Calculated properties

AlGeTaO₆ (space group P4₂nm, No. 102) (uniaxially strained by +2% along [001]) was studied in HSE06, where its calculated min. direct gap equals 3.620 eV, its energy difference ΔE with respect to the unstrained lattice equals 5.164 meV/atom and its axial stress under uniaxial loading (tensile positive) equals 8.384 GPa. Within M08-SO, LaSc₃As₄S₄ (space group Pm, No. 6) is found to have a calculated min. direct gap of 3.031 eV. NbAsO₅ (space group P4/nmm, No. 129) was studied in sX-LDA, where its calculated min. direct gap equals 5.273 eV. Si₂PN₃ (space group P2₁, No. 4) was studied in evGW0@r²SCAN, where its calculated min. direct gap equals 3.553 eV and its median optical transition energy equals 7.704 eV. Mg₅Se₄Te (space group I4/m, No. 87) was studied in GW (G0W0 from r²SCAN), where its calculated min. direct gap equals 3.050 eV. Ge₄SeTe₃ (space group Cm, No. 8) ((001) plane strained biaxially by -1.2%) was studied in r2SCAN, where its calculated min. direct gap equals 0.823 eV. Hg₃PI₃ (space group Pm, No. 6) was studied in HSE12, where its calculated min. direct gap equals 1.825 eV and its mh* (harmonic average over directions) equals 0.346 m_0. Within HSE06+D3, C₁₄H₁₂N₂O₄ (space group P1̄, No. 2) ((001) plane strained biaxially by +1.6%) (remark: doubtful: the cell may not be fully relaxed) is found to have a calculated min. direct gap of 4.212 eV. MgSn₂O₃ (space group C2/m, No. 12) ((001) plane strained biaxially by -2%) was studied in HSE06+D3, where its calculated min. direct gap equals 2.603 eV, its mh* (harmonic average over directions) equals 0.932 m_0, its energy difference ΔE with respect to the unstrained lattice equals 7.422 meV/atom and its direction-averaged in-plane stress σip (positive for tension) equals -3.500 GPa. Within r2SCAN, C₆H₅NS₃ (space group P2₁/m, No. 11) (pressure: 1 GPa) is found to have a calculated min. direct gap of 1.317 eV. Within B3PW91, C₁₁H₁₃ClN₂O (space group P1̄, No. 2) (uniaxially strained by +0.5% along [100]) is found to have a calculated min. direct gap of 4.569 eV. Within HSE06, CsKNaP (space group P-3m1) is found to have a calculated min. direct gap of 1.110 eV. 36H-SiC (space group P3m1, No. 156) ((0001) plane strained biaxially by -1.5%) was studied in HSE06, where its calculated min. direct gap equals 3.930 eV, its energy difference ΔE with respect to the unstrained lattice equals 9.418 meV/atom and its direction-averaged in-plane stress σip (positive for tension) equals -10.07 GPa. When unstrained SiC (cubic, F-43m) is measured, the smallest direct gap is 6.0 eV (300 K). Hg₂Zn₅O₇ (space group I4̄m2, No. 119) was studied in HSE06, where its calculated min. direct gap equals 0.619 eV and its mh* (harmonic average over directions) equals 0.573 m_0. Within HSE06, Cd3Zn2S5 (space group I-4m2) is found to have a calculated min. direct gap of 2.447 eV and a median optical transition energy of 7.120 eV. ZnN₆ (space group C2, No. 5) (pressure: 6 GPa) was studied in HSE06, where its calculated min. direct gap equals 3.956 eV and its median optical transition energy equals 7.101 eV.